| crystal | system | method | remark | Ga 2p BE shift vs. mean Ga BE of the defect-free film [eV] |
|---|---|---|---|---|
| amorphous InGaZnO4 of low density (5.53 g/cm³) | Ga atom (with a share of the trapped electrons; neighbours O at 1.86, 1.88 and 2.03 Å; nearest metal Zn at 2.42 Å; 1.43 Å from the defect) at an O vacancy (charge 0; the missing O was bonded to 1 Ga and 2 Zn; nearest metals Ga at 1.4 Å, Zn at 1.8 Å, Ga at 2.9 Å, Zn at 3.1 Å and Ga at 3.8 Å) | HSE06 ΔSCF on r2SCAN geometries | not checked against measurements; a learned potential made the glass | -0.87 |